Within HSE06 hybrid DFT, Mg on Al's site next to Zr on Al's site in wurtzite AlN in P63mc (in its lowest form at each charge) (remark: not checked against measurements) is found to have a shift of the defect formation energy on -1.5% hydrostatic volume change, q = -1, Fermi level pinned at the valence band maximum of 281 meV, a shift of the defect formation energy on +1.5% hydrostatic volume change, q = -1, Fermi level pinned at the valence band maximum of -276 meV, an E_form(ε_biax = -2%) − E_form(ε_biax = 0), (001) plane, q = -1, EF = EV of 982 meV, an E_form(ε_biax = +2%) − E_form(ε_biax = 0), (001) plane, q = -1, EF = EV of -992 meV, a ΔE_form (-1% strain, uniaxial stress ∥ [100], q = -1, EF at VBM, most stable orientation) of 166 meV and a ΔE_form (+1% strain, uniaxial stress ∥ [100], q = -1, EF at VBM, most stable orientation) of -189 meV.

Within HSE06 hybrid DFT, As on Si's site next to N on C's site in 4H-SiC in P63mc (in its lowest form at each charge) (remark: not checked against measurements) is found to have a formation energy relative to the unstrained crystal at -1.5% hydrostatic volume strain, defect charge 0 of 114 meV, a formation energy relative to the unstrained crystal at +1.5% hydrostatic volume strain, defect charge 0 of -113 meV, a change in defect formation energy at -2% biaxial strain in the (001) plane for charge state 0 of 346 meV, a change in defect formation energy at +2% biaxial strain in the (001) plane for charge state 0 of -418 meV, a change in defect formation energy at -1% strain under uniaxial stress along [100] for charge state 0, most favorable orientation of -28 meV and a change in defect formation energy at +1% strain under uniaxial stress along [100] for charge state 0, most favorable orientation of -140 meV.

Within HSE06 hybrid DFT, the Ga_Mg-Hᵢ complex in rock-salt magnesium oxide (ground-state configuration in each charge state) (remark: not checked against measurements) is found to have a shift of the defect formation energy on -1.5% hydrostatic volume change, q = -2, Fermi level pinned at the valence band maximum of 411 meV, a shift of the defect formation energy on +1.5% hydrostatic volume change, q = -2, Fermi level pinned at the valence band maximum of -404 meV, a change in defect formation energy at -2% biaxial strain in the (001) plane, most favorable orientation, charge state -2, Fermi level at the VBM of 590 meV, a change in defect formation energy at +2% biaxial strain in the (001) plane, most favorable orientation, charge state -2, Fermi level at the VBM of -838 meV, a ΔE_form (-1% strain, uniaxial stress ∥ [110], q = -2, EF at VBM, most stable orientation) of 102 meV and a ΔE_form (+1% strain, uniaxial stress ∥ [110], q = -2, EF at VBM, most stable orientation) of -273 meV.

Within HSE06 hybrid DFT, the N_O-Liᵢ complex in wurtzite zinc oxide in P6₃mc (ground-state configuration in each charge state) (remark: not checked against measurements) is found to have a formation energy relative to the unstrained crystal at -1.5% hydrostatic volume strain, defect charge 0 of 79 meV, a formation energy relative to the unstrained crystal at +1.5% hydrostatic volume strain, defect charge 0 of -78 meV, a change in defect formation energy at -2% biaxial strain in the (001) plane for charge state 0 of 102 meV, a change in defect formation energy at +2% biaxial strain in the (001) plane for charge state 0 of -94 meV, a change in defect formation energy at -1% strain under uniaxial stress along [100] for charge state 0, most favorable orientation of 10 meV and a change in defect formation energy at +1% strain under uniaxial stress along [100] for charge state 0, most favorable orientation of -15 meV.

Within HSE06 hybrid DFT, the Sc_Zr-V_O complex in monoclinic zirconia (ground-state configuration in each charge state) (remark: the supercell may bias an open shell's anisotropy; not checked against measurements) is found to have a formation energy relative to the unstrained crystal at -1.5% hydrostatic volume strain, defect charge 0 of -31 meV, a formation energy relative to the unstrained crystal at +1.5% hydrostatic volume strain, defect charge 0 of 35 meV, a change in defect formation energy at -2% biaxial strain in the (001) plane for charge state 0 of -66 meV, a change in defect formation energy at +2% biaxial strain in the (001) plane for charge state 0 of 17 meV, a change in defect formation energy at -1% strain under uniaxial stress along [100], charge state 0 of 3 meV and a change in defect formation energy at +1% strain under uniaxial stress along [100], charge state 0 of -3 meV.

The Ti_Hf-Hᵢ complex in orthorhombic HfO₂ (hafnium oxide) in Pca2₁ (ground-state configuration in each charge state) was studied in HSE06 hybrid DFT (remark: the supercell may bias an open shell's anisotropy; not checked against measurements), where its formation energy relative to the unstrained crystal at -1.5% hydrostatic volume strain, defect charge 0 equals -8 meV, its formation energy relative to the unstrained crystal at +1.5% hydrostatic volume strain, defect charge 0 equals -1 meV, its change in defect formation energy at -2% biaxial strain in the (001) plane for charge state 0 equals -74 meV, its change in defect formation energy at +2% biaxial strain in the (001) plane for charge state 0 equals 6 meV, its change in defect formation energy at -1% strain under uniaxial stress along [100], charge state 0 equals -9 meV and its change in defect formation energy at +1% strain under uniaxial stress along [100], charge state 0 equals 5 meV.

Within HSE06 hybrid DFT, Si on Ga's site next to a vacancy of Ga in zinc-blende GaP in F-43m (in its lowest form at each charge) (remark: not checked against measurements) is found to have a shift of the defect formation energy on -1.5% hydrostatic volume change, q = -1, Fermi level pinned at the valence band maximum of -137 meV, a shift of the defect formation energy on +1.5% hydrostatic volume change, q = -1, Fermi level pinned at the valence band maximum of 114 meV, a change in defect formation energy at +2% biaxial strain in the (001) plane, most favorable orientation, charge state -1, Fermi level at the VBM of -34 meV, a ΔE_form (-1% strain, uniaxial stress ∥ [110], q = -1, EF at VBM, most stable orientation) of -150 meV and a ΔE_form (+1% strain, uniaxial stress ∥ [110], q = -1, EF at VBM, most stable orientation) of -24 meV.

Within HSE06 hybrid DFT, a Ni_Al center in zinc-blende aluminum arsenide (ground-state configuration in each charge state) (remark: not checked against measurements) is found to have a formation energy relative to the unstrained crystal at -1.5% hydrostatic volume strain, defect charge 0 of -36 meV, a formation energy relative to the unstrained crystal at +1.5% hydrostatic volume strain, defect charge 0 of 34 meV, an E_f(ε) − E_f(0) for charge state q = 0, biaxial strain ε = -2% in the (001) plane, most favorable orientation of -67 meV, an E_f(ε) − E_f(0) for charge state q = 0, biaxial strain ε = +2% in the (001) plane, most favorable orientation of 38 meV, a change in defect formation energy at -1% strain under uniaxial stress along [110] for charge state 0, most favorable orientation of -15 meV and a change in defect formation energy at +1% strain under uniaxial stress along [110] for charge state 0, most favorable orientation of 9 meV.

Within HSE06 hybrid DFT, Sb on Ga's site in zinc-blende GaAs in F-43m (in its lowest form at each charge) is found to have a shift of the defect formation energy on -1.5% hydrostatic volume change, q = +1, Fermi level pinned at the valence band maximum of 123 meV, a shift of the defect formation energy on +1.5% hydrostatic volume change, q = +1, Fermi level pinned at the valence band maximum of -118 meV, an E_form(ε_biax = -2%) − E_form(ε_biax = 0), (001) plane, q = +1, EF = EV of 259 meV, an E_form(ε_biax = +2%) − E_form(ε_biax = 0), (001) plane, q = +1, EF = EV of -53 meV, a change in defect formation energy at -1% strain under uniaxial stress along [110], charge state +1, Fermi level at the VBM of 98 meV and a change in defect formation energy at +1% strain under uniaxial stress along [110], charge state +1, Fermi level at the VBM of -19 meV.

The In_Si-Niᵢ complex in c-silicon (ground-state configuration in each charge state) was studied in HSE06 hybrid DFT, where its shift of the defect formation energy on -1.5% hydrostatic volume change, q = -1, Fermi level pinned at the valence band maximum equals 138 meV, its shift of the defect formation energy on +1.5% hydrostatic volume change, q = -1, Fermi level pinned at the valence band maximum equals -135 meV, its change in defect formation energy at -2% biaxial strain in the (001) plane, most favorable orientation, charge state -1, Fermi level at the VBM equals 126 meV, its change in defect formation energy at +2% biaxial strain in the (001) plane, most favorable orientation, charge state -1, Fermi level at the VBM equals -402 meV, its ΔE_form (-1% strain, uniaxial stress ∥ [110], q = -1, EF at VBM, most stable orientation) equals -25 meV and its ΔE_form (+1% strain, uniaxial stress ∥ [110], q = -1, EF at VBM, most stable orientation) equals -100 meV.

Within HSE06 hybrid DFT, the C_Si-Ge_Si complex in low quartz (silica) (ground-state configuration in each charge state) (remark: not checked against measurements) is found to have a formation energy relative to the unstrained crystal at -1.5% hydrostatic volume strain, defect charge 0 of -100 meV, a formation energy relative to the unstrained crystal at +1.5% hydrostatic volume strain, defect charge 0 of 105 meV, a change in defect formation energy at -2% biaxial strain in the (001) plane for charge state 0 of -229 meV, a change in defect formation energy at +2% biaxial strain in the (001) plane for charge state 0 of 254 meV, a change in defect formation energy at -1% strain under uniaxial stress along [100] for charge state 0, most favorable orientation of -78 meV and a change in defect formation energy at +1% strain under uniaxial stress along [100] for charge state 0, most favorable orientation of 23 meV.

Within HSE06 hybrid DFT, the As_Ge-Si_Ge complex in rutile germanium dioxide (ground-state configuration in each charge state) (remark: not checked against measurements) is found to have a shift of the defect formation energy on -1.5% hydrostatic volume change, q = -1, Fermi level pinned at the valence band maximum of 135 meV, a shift of the defect formation energy on +1.5% hydrostatic volume change, q = -1, Fermi level pinned at the valence band maximum of -133 meV, an E_form(ε_biax = -2%) − E_form(ε_biax = 0), (001) plane, q = -1, EF = EV of 184 meV, an E_form(ε_biax = +2%) − E_form(ε_biax = 0), (001) plane, q = -1, EF = EV of -144 meV, a change in defect formation energy at -1% strain under uniaxial stress along [100], charge state -1, Fermi level at the VBM of 28 meV and a change in defect formation energy at +1% strain under uniaxial stress along [100], charge state -1, Fermi level at the VBM of -18 meV.

The La_Zr-V_O complex in tetragonal ZrSiO₄ (zirconium silicate) in I4₁/amd (ground-state configuration in each charge state) was studied in HSE06 hybrid DFT (remark: not checked against measurements), where its shift of the defect formation energy on -1.5% hydrostatic volume change, q = -1, Fermi level pinned at the valence band maximum equals 252 meV, its shift of the defect formation energy on +1.5% hydrostatic volume change, q = -1, Fermi level pinned at the valence band maximum equals -256 meV, its E_form(ε_biax = -2%) − E_form(ε_biax = 0), (001) plane, q = -1, EF = EV equals 414 meV, its E_form(ε_biax = +2%) − E_form(ε_biax = 0), (001) plane, q = -1, EF = EV equals -416 meV, its ΔE_form (-1% strain, uniaxial stress ∥ [100], q = -1, EF at VBM, most stable orientation) equals 72 meV and its ΔE_form (+1% strain, uniaxial stress ∥ [100], q = -1, EF at VBM, most stable orientation) equals -124 meV.

Vanadium substituting for Al in corundum (alumina) (ground-state configuration in each charge state) was studied in HSE06 hybrid DFT (remark: the supercell may bias an open shell's anisotropy; not checked against measurements), where its formation energy relative to the unstrained crystal at -1.5% hydrostatic volume strain, defect charge 0 equals 107 meV, its formation energy relative to the unstrained crystal at +1.5% hydrostatic volume strain, defect charge 0 equals -103 meV, its change in defect formation energy at -2% biaxial strain in the (001) plane for charge state 0 equals 232 meV, its change in defect formation energy at +2% biaxial strain in the (001) plane for charge state 0 equals -228 meV, its change in defect formation energy at -1% strain under uniaxial stress along [100] for charge state 0, most favorable orientation equals 40 meV and its change in defect formation energy at +1% strain under uniaxial stress along [100] for charge state 0, most favorable orientation equals -41 meV.